Simulation summary

| formula | space group | system | theory | computed bandgap [eV] |
|---|---|---|---|---|
| orthorhombic Sr2Si | Pnma | start: HSE06 | GW (G₀W₀@HSE06) | 1.01 |
| Cd3ZnTe4 (cadmium zinc telluride) | No. 121 | - | HSE06+D3 | 1.83 |